- CH3C(CH2)C(CH2)(CH3)O* + O* → CH3C(CH2)(O)C(CH2)CH2* + OH* on Ru(10-11): rev-vdW-DF2 (remark: this method missed its lab check) E_a relative to separately adsorbed reactants 1.44 eV
- monoclinic gallia, Ti–C complex (Ti_Ga–C_O), ground-state configuration in each charge state: DD-r2SCAN (remark: the pair may not be bound; not checked against measurements) relaxation volume in charge state +3 with the Fermi level at the valence band maximum 8.2 Å^3, V_rel (q = +3, E_F = CBM) 29.7 Å^3, ∂E^f/∂ε_biax, (001) plane, tensile ε > 0, q = +3, E_F = VBM -33 meV/%, dE_f/dε (uniaxial stress ∥ [100], tensile ε > 0, q = +3, E_F = E_VBM) 54 meV/%
- gaseous WCp⁺, quintet, cation of: (cyclopentadienyl)tungsten: B2GP-PLYP-D3(BJ)//ωB97X-D3(BJ) (remark: a ground state's spin is unsure; the ion may have a lower form) triplet–quintet electronic energy gap, E(triplet) − E(quintet) -0.04 eV
- the reaction acac* + HI* → Hacac* + I* on Ni(111), Hacac: acetylacetone (enol), acac: acetylacetonate: optB88-vdW//rev-vdW-DF2 (remark: not checked against measurements) reaction energy for separately adsorbed reactants and products -1.51 eV
- amorphous In-Ga-Zn oxide (In:Ga:Zn = 1:1:2), In atom (bonded to 5 O at 2.02 to 2.26 Å), defect-free, quenched sample 5: r²SCAN (remark: such values missed their lab check, which had only other elements; a learned potential made the glass) ¹¹⁵In quadrupolar coupling constant C_Q -365 MHz, EFG asymmetry parameter η 0.40
- the reaction CH2CCHCH* → CHCHCCH* + H* on Rh(111): rev-vdW-DF2 length of the breaking C-H bond in the transition state 1.55 angstrom, imaginary frequency of the transition state (magnitude, rigid slab) 820 1/cm, transition-state net Bader charge of the adsorbate -0.43 e, ZPE correction to the forward barrier -0.13 eV
- gas-phase reaction Sn(OH)3 → Sn(OH)2 + OH: r2SCAN-D4//PBE0-D3(BJ) (remark: not checked against measurements) BDE at 298 K 186.3 kJ mol⁻¹
- zinc-blende SiGe (F-43m), vacancy of Ge next to interstitial O, an ordered alloy, charge 0, atom: O with 2 Si at 1.69 Å, part of the defect: HSE06 ΔSCF on r2SCAN geometries (remark: such values missed their lab check; one k-point can split like atoms by about 0.3 eV) ΔE_B(O 1s) relative to O_i (q = 0) 0.92 eV
- otherwise H-covered Si(111), band of the symmetric P-H stretch of PH2 bonded to Si (one mode per cell) at the reacting site after the step PH3(g) → PH2* + H* (at two neighbouring top atoms (bare Si and bare Si)), 1.2 nm² cell: PBEsol (remark: the product may have lower forms) ν̃_harm 2290 1/cm
- CH3Cl adsorbed on the Mo(111) surface: detailed balance with unit sticking on optB88-vdW//rev-vdW-DF2 (remark: the same calculation in rev-vdW-DF2 missed its lab check on binding energies) log10 k_des (s⁻¹) at 200 °C 8.4, log10 k_des (s⁻¹) at 300 °C 9.4, log10 k_des (s⁻¹) at 400 °C 10.1
- fluorinated monoclinic HfO2(-111) with a surface F density of 18.3 × 10¹⁴ cm⁻², O atom (bonded to C, and to Hf of the surface) of intact adsorbed acetic acid, adsorbate coverage of 0.76 per nm²: HSE06 ΔSCF on r2SCAN+rVV10 geometries (remark: its lab check passed, but had no case like this; the surface is metastable, as it has a lower form; a bond of the surface opens) O 1s core-electron binding energy (CEBE) from the adsorbate-free substrate's vacuum level on a scale anchored to one measured line 539.40 eV, ΔE_B(O 1s) relative to the substrate line 1.45 eV
- gas-phase dissociative electron attachment e⁻ + Ga(EtCp)Me → Ga(EtCp) + CH3⁻: ωB97M-V//ωB97X-D3(BJ) (remark: not checked against measurements) minimum energy thermochemically required for the reaction at 0 K 0.23 eV
- the gas-phase dissociation CS → C + S: CCSD(T)//ωB97X-D3(BJ) (remark: not checked against measurements) bond dissociation energy (BDE) at 0 K 7.24 eV
- COH* dissociation to CO* + H* on the NiSi(111) surface exposing both Ni and Si: r2SCAN+rVV10//rev-vdW-DF2 (remark: not checked against measurements) reaction energy for separately adsorbed reactants and products -0.91 eV
- the gas-phase reaction Al(CH3CH(CH3)O)(CH3)2 + Si(OCH3)(OSiH3)3 → Al(OSi(OSiH3)3)(CH3)2 + CH3CH(CH3)OCH3, second reactant: a molecular model of a methoxy group; surface modeled: silica: transition-state theory with Eckart tunneling on ωB97M-V//ωB97X-D3(BJ) (remark: not checked against measurements) log₁₀ of the rate coefficient in cm³ molecule⁻¹ s⁻¹ at 100 °C in the high-pressure limit -35.3, log₁₀ of the rate coefficient in cm³ molecule⁻¹ s⁻¹ at 200 °C in the high-pressure limit -31.6, log₁₀ of the rate coefficient in cm³ molecule⁻¹ s⁻¹ at 300 °C in the high-pressure limit -29.2, log₁₀ of the rate coefficient in cm³ molecule⁻¹ s⁻¹ at 400 °C in the high-pressure limit -27.4
- reaction Al(CH3CH(CH2)CH3)(dmap)* → Al(dmap)* + CH3CH(CH2)CH3* on Al-terminated θ-CuAl2(001), dmap: 1-dimethylamino-2-propoxide: optB88-vdW//rev-vdW-DF2 (remark: the same calculation in rev-vdW-DF2 missed its lab check) energy barrier for the surface reaction from the adsorbed initial state 0.71 eV
- amorphous InGaZnO4, Zn atom (bonded to 4 O; 3.64 Å from the defect) at an O vacancy (charge +2; the missing O was bonded to 1 In and 2 Zn; nearest metals In at 2.2 Å, Zn at 2.4 Å, Zn at 2.5 Å, Ga at 2.7 Å and Ga at 2.8 Å): r²SCAN (remark: not checked against measurements; a learned potential made the glass; without the cell's charged background, about 0.2 eV higher per unit of positive charge; with the core hole its sign may differ) ΔE_B(Zn 1s, initial state) with respect to the pristine-film Zn average 0.39 eV, Zn 1s binding energy shift in the initial-state approximation, relative to the same atom without the defect 0.27 eV
- β-trisilicon tetranitride, O–Si complex (O_i–Si_N), charge -1, on the N site with 3 Si at 1.73 to 1.74 Å, atom: N with 3 Si at 1.68 to 1.81 Å, 2.5 Å from the defect: PBEsol ΔSCF on r2SCAN geometries (remark: such values missed their lab check) ΔE_B(N 1s) relative to the same site in the perfect lattice -1.14 eV, N 1s core-level shift with respect to the site-averaged pristine bulk value -1.04 eV
- an SnS-type monolayer of SnTe, at +4% biaxial strain, in a form with no polar shift, on the polar form's lattice: LDA (remark: not checked against measurements) total-energy difference E − E(polar) 19.26 meV per 4-atom cell
- gas-phase reaction As(NMe2)3 + H2O → As(NMe2)2(OH) + HNMe2: transition-state theory on ωB97M(2)//PBE0-D3(BJ) (remark: not checked against measurements; the barrier from the reactants' complex may be much higher) log10 of the pseudo-first-order rate coefficient (s⁻¹) at 200 °C under 100 Pa of the co-reactant -6.2, log10 of the pseudo-first-order rate coefficient (s⁻¹) at 300 °C under 100 Pa of the co-reactant -4.8, log10 of the pseudo-first-order rate coefficient (s⁻¹) at 400 °C under 100 Pa of the co-reactant -3.7
- AlP (aluminium phosphide) (No. 216), C substituting for P at an intrinsic stacking fault (ISF) on (111), in the q = -1 charge state: HSE06 on r2SCAN geometries (VASP) (remark: not checked against measurements; uncertain by about 0.005 eV from the potential step across the fault) dopant segregation energy at the site closest to the fault plane, taken from the side of the polar fault with the lower dopant energy, negative values meaning segregation is favored 0.029 eV, dopant segregation energy at the most favorable site near the fault, taken from the side of the polar fault with the lower dopant energy, negative values meaning segregation is favored 0.011 eV
- InP (indium(III) phosphide), Ga-on-P substitution, μ_tot(q = +4) = 0 μB, μ_tot(q = +3) = 1 μB, q = +3 in a metastable atomic configuration: r²SCAN (remark: it has rearranged away from the named sites; one charge is never the lowest (negative U); such values missed their lab check) emission linewidth at 0 K for electron capture by the +4 charge state 0.09 eV
- gaseous GeMe3Et⁺, doublet, cation of: ethyltrimethylgermane: ωB97X-D3(BJ) zero point energy (ZPE) 4.721 eV
- a-Al2O3 with a surface OH coverage of 7.2 per nm², reaction SiHCl3 → SiHCl2* + Cl*, A = 1.11 nm² per cell: HSE06-D3(BJ)//r2SCAN+rVV10 (remark: not checked against measurements; a product has no bond to the surface, and might desorb; one patch of a glass that a learned potential made; other bonds change too; the slab has a lower form) ΔE, separated reactants → adsorbed products -1.31 eV